compound & space group & system & method & average bond length from Cu to its 8 closest atoms [Å] \\
\hline
Cu2 Nb1 Ru2 Ta1 Ti2 & Pmm2 & (2+2) SL & r²SCAN & 2.679 \\